1. Zn and Mo co-doped wurtzite GaN (6.25% and 2.08% of cation sites, respectively), stress-free, Ga44Zn3MoN48 SQS supercell, one configuration: HSE06 hybrid DFT (remark: not checked against measurements) electromechanical coupling factor kt² 1.2 %
2. Ga and Gd co-doped wurtzite AlN (12.5% and 12.5% of cation sites, respectively), stress-free, Al36Ga6Gd6N48 SQS supercell, one configuration: HSE06 hybrid DFT (remark: the same calculation in r2SCAN+rVV10 missed its lab check) electromechanical coupling factor kt² 7.3 %
3. wurtzite AlN with La on 16.7% of the cation sites, (0001) film at 0% biaxial strain, one quasi-random Al40La8N48 cell: r2SCAN+rVV10 (remark: this method missed its lab check) electromechanical coupling factor kt² 3.7 %
4. Y-doped wurtzite Al0.67Sc0.33N with Y on 2.08% of cation sites, stress-free, Al31Sc16YN48 SQS supercell, one configuration: DFT-LDA (remark: the same calculation in r2SCAN+rVV10 missed its lab check) electromechanical coupling factor kt² 27.0 %
5. Ca and Si co-doped wurtzite Al0.67Sc0.33N (8.33% and 8.33% of cation sites, respectively), stress-free, Al24Sc16Si4Ca4N48 SQS supercell, one configuration: GGA-PBEsol (remark: the same calculation in r2SCAN+rVV10 missed its lab check) electromechanical coupling factor kt² 26.7 %
6. Ga-doped wurtzite Al0.67Sc0.33N with Ga on 8.33% of cation sites, (0001) film, equibiaxial strain +2%, one SQS realization, cell contents Al28Sc16Ga4N48: DFT-LDA (remark: the same calculation in r2SCAN+rVV10 missed its lab check) electromechanical coupling factor kt² 38.7 %
7. Mg-doped wurtzite ZnO with Mg on 16.7% of cation sites, (0001) film, equibiaxial strain +2%, one SQS realization, cell contents Zn40Mg8O48: r2SCAN meta-GGA (remark: not checked against measurements) electromechanical coupling factor kt² 16.9 %
8. Ca and Sn co-doped wurtzite GaN (25% and 25% of cation sites, respectively), stress-free, Ga24Ca12Sn12N48 SQS supercell, one configuration: HSE06 hybrid DFT (remark: not checked against measurements) electromechanical coupling factor kt² 5.7 %
9. wurtzite AlN with Li on 12.5% of the cation sites and Hf on 25% of the cation sites, stress-free, one quasi-random Al30Hf12Li6N48 cell: DFT-LDA (remark: the same calculation in r2SCAN+rVV10 missed its lab check) electromechanical coupling factor kt² 37.4 %
10. B and Y co-doped wurtzite AlN (16.7% and 16.7% of cation sites, respectively), stress-free, Al32B8Y8N48 SQS supercell, one configuration: r2SCAN meta-GGA (remark: the same calculation in r2SCAN+rVV10 missed its lab check) electromechanical coupling factor kt² 8.5 %
11. wurtzite AlN with Sc on 8.33% of the cation sites, (0001) film at -2% biaxial strain, one quasi-random Al44Sc4N48 cell: DFT-LDA (remark: the same calculation in r2SCAN+rVV10 missed its lab check) electromechanical coupling factor kt² 5.9 %
12. wurtzite AlN with B on 12.5% of the cation sites and Gd on 12.5% of the cation sites, stress-free, one quasi-random Al36B6Gd6N48 cell: HSE06 hybrid DFT (remark: the same calculation in r2SCAN+rVV10 missed its lab check) electromechanical coupling factor kt² 8.3 %